{"compound": "La4CoBi2(100)", "space_group": "I4/mmm", "system": "thickness t = 7.4 Å", "method": "HISS", "workfunction [eV]": 3.0}
{"compound": "TaNbWSi6(100)", "space_group": "Fmm2", "system": "thickness t = 4.6 Å", "method": "PBEsol", "workfunction [eV]": 4.4}